We ran r²SCAN+U on a neutral Ba vacancy in Ba2FeWO6 (R-3m) (site 6c at 0 0 0.13, Ba-rich) and found that its E_form is 5.5 eV. We ran r2SCAN on the (110) surface of breathing pyrochlore CuInCr4S8 (S termination above CrS and CuInCr2S4) and found that its sphere-integrated magnetisation of the outermost chromium atoms is 2.60 μ_B. When the (001) surface of MgTi5O10 (P21/m, #11) (2 O termination above MgO) is calculated with r2SCAN, the vertical relaxation of surface oxygen (negative towards the centre of the slab) is -0.09 Å. We ran PBE0 on a lithium–lithium defect pair (Li_{Ga}–Li_{i}) in monoclinic gallium sesquioxide and found that its E(+/0) - E_VBM is 1.37 eV and its E(0/-) - E_VBM is 1.39 eV. We ran HSE06 on the (101) surface of Cu2GaAlTe4 (I-4, #82) (Te termination above Ga, from the bulk band edges) and found that its EA is 3.7 eV. We ran r²SCAN with HSE06 band edges on a selenium self-interstitial (Se_{i}) in copper germanium selenide (Cu2GeSe3) (Cc, #9) (in the growth that favours it most) (remark: further charges may be stable) and found that its formation energy with the Fermi level at midgap is 2.46 eV. When the (010) surface of Ba3Au4Ga4 (Immm) (ending in Ba3Au4Ga4 over Ba3Au4Ga4) is calculated with r2SCAN, the vacuum work function is 3.2 eV. We ran r2SCAN on the (101) surface of LaZn2PN4 (I-42m, #121) (half a layer of La termination above N) and found that its vertical relaxation of surface lanthanum (negative towards the centre of the slab) is -0.18 Å. We ran r²SCAN+rVV10 with HSE06 band edges on Ga vacancy in GaAlTe3 (Cc) and found that its full width at half maximum of the emission band at 300 K for electron capture at charge 0 is 0.34 eV. We ran r²SCAN+rVV10 on the (210) surface of NaPrTe2 (Fd-3m, #227) (Pr0.5Te0.5 (out of NaPrTe2) termination above NaPr0.5Te1.5 (out of NaPrTe2) and NaPrTe2) and found that its specific surface energy is 0.7 J m-2. When the Cr–Ge antisite pair in YCr6Ge6 (Amm2, #38) (charge: 0) is calculated with r2SCAN, the defect formation energy E_form of a closely spaced antisite pair is 1.95 eV. When the (0001) surface of SrMn(CO3)2 (R-3, #148) (half a layer of Mn termination above CO3) is calculated with r²SCAN+U, the sphere-integrated magnetisation of the outermost manganese atoms is 3.99 μ_B. When In migration by the interstitial mechanism in GaP (zinc-blende, charge +1) is calculated with r2SCAN, the energy barrier for migration in three dimensions is 1.20 eV. When the (001) surface of Sc4O (Cmce, #64) (half a layer of O termination above Sc) is calculated with r2SCAN, the vertical relaxation of surface oxygen (negative towards the centre of the slab) is -0.32 Å. When the (021) surface of InAl2Sb3 (Cc, #9) (Sb termination above Al and, on the other side, In termination above Sb) is calculated with r²SCAN+rVV10, the average surface energy is 0.77 J m-2 and the average of the principal surface stresses (mean of both faces, tension positive) is 0.4 N/m. When Sn vacancy in Janus SnSeS (P3m1) (in the growth that favours it most) is calculated with r²SCAN+rVV10 with HSE06 band edges, the E_f(q = +4, EF = E_VBM) is 0.21 eV, the E_f(q = +3, EF = E_VBM) is 0.79 eV, the E_f(q = +2, EF = E_VBM) is 0.43 eV, the E_f(q = +1, EF = E_VBM) is 0.91 eV, the E_f(q = 0, EF = E_VBM) is 1.59 eV and the E_f(q = -1, EF = E_VBM) is 3.87 eV. We ran r²SCAN+rVV10 with HSE06 band edges on N on Se's site in Ba2OSe (Pmn21) (in the growth that favours it most) and found that its E_f(q = +1, EF = E_VBM) is 0.48 eV, its E_f(q = 0, EF = E_VBM) is 1.08 eV and its E_f(q = -1, EF = E_VBM) is 2.60 eV. When a neutral ruthenium-site vacancy (VRu) in Co2RuGa3 (P4/mmm, #123) (Ru-rich) is calculated with r2SCAN, the E_form is 0.8 eV. When the (011) surface of Sc3SbO7 (C2221) (ending in 3 O over O, from the bulk band edges) is calculated with r2SCAN, the valence band maximum below the vacuum level is 7.2 eV. We ran HSE06 on the (111) surface of double perovskite Sr2AlTaO6 (Fm-3m) (ending in half a plane of Al over SrO3, from the bulk band edges) and found that its valence band maximum below the vacuum level is 5.4 eV. When the (110) surface of YNi4Al8 (I4/mmm, #139) (half a layer of YNi2 termination above 2 Al) is calculated with r2SCAN, the direction-averaged surface stress (tensile positive) is 1.3 N/m. We ran r²SCAN+rVV10 with HSE06 band edges on substitutional potassium on the barium site (KBa) in Ba4SeS3 (Cmmm, #65) (site 4g at 0.24 0 0) (remark: further charges may be stable) and found that its full width at half maximum of the emission band at 300 K for electron capture at charge 0 is 0.38 eV. We ran HSE06 on Hf on Ge's site next to a vacancy of Ge in α-quartz GeO2 (P3121) (remark: the host may rearrange around Hf_Ge–v_Ge(+2); a lower state of Hf_Ge–v_Ge(+2) may be missing; v_Ge can rearrange into a lower defect) and found that its pairing energy (positive = bound) for Fermi level at the host's own trapped hole's level is 2.46 eV. We ran HSE06 on copper at an interstitial site (Cu_{i}) in monoclinic hafnium(IV) oxide (P21/c, #14) (remark: shallow levels aren't counted) and found that its most positive stable net charge is 3 e and its most negative thermodynamically stable charge state is -1 e. When a neutral manganese-site vacancy (VMn) in YMn6Ge6 (P6/mmm, #191) (Mn-rich) is calculated with r2SCAN, the E_form is 1.6 eV. When the (010) surface of Sr3Hf2O7 (Ccce, #68) (O termination above Sr, from the bulk band edges) is calculated with HSE06, the EA is -0.7 eV. We ran r2SCAN on the (010) surface of Rb4P2S6·6H2O (P21/c, #14) (RbO termination above SH2, from the bulk band edges) and found that its valence band maximum below the vacuum level is 5.1 eV. When the (100) surface of Ag2VO(P2O7) (P21/c, #14) (O (out of AgO) termination above Ag (out of AgO) and OP) is calculated with r²SCAN+U, the sphere-integrated magnetisation of the outermost vanadium atoms is 0.76 μ_B. When the (010) surface of gadolinium titanate (Gd2Ti2O7) (Cmc21, #36) (O termination above Gd) is calculated with r2SCAN, the sphere-integrated magnetisation of the outermost gadolinium atoms is 6.88 μ_B. When the (001) surface of AlVO3 (P-1, #2) (V termination above 3 O) is calculated with r²SCAN+U, the specific surface energy is 1.7 J m-2. When an oxygen self-interstitial (O_{i}) in wurtzite zinc monoxide (P63mc, #186) is calculated with HSE06 (remark: further charges may be stable), the E_ZPL (electron capture, initial charge +1) is 1.93 eV, the E_rel (e⁻ capture at q = +1) is 1.20 eV, the mean energy of the phonons coupled to electron capture by a center of charge +1 is 101 meV, the lower bound on the Huang–Rhys factor S for electron capture in charge state +1 is 11.9 and the classical NMP barrier (e⁻ capture, initial charge state +1) is 0.11 eV. We ran r²SCAN+rVV10 with HSE06 band edges on substitutional lithium on the zinc site (LiZn) in Zn5Te4S (Imm2, #44) (site 2a at 0 0 0, in the growth that favours it most) and found that its E_f(q = 0, EF = E_VBM) is 0.44 eV and its E_f(q = -1, EF = E_VBM) is 0.49 eV.